Computed values

## amorphous InGaZnO4 of low density (5.53 g/cm³), O atom (bonded to 2 In and 1 Ga; 3.83 Å from the defect) at an O vacancy (charge +2; the missing O was bonded to 2 In, 1 Ga and 1 Zn; nearest metals Ga at 2.0 Å, Zn at 2.0 Å, In at 2.2 Å, In at 2.7 Å and In at 2.8 Å)
r²SCAN results
remark: such values missed their lab check; a learned potential made the glass
¹⁷O quadrupole coupling constant (C_Q): 4.44 MHz
η (EFG): 0.10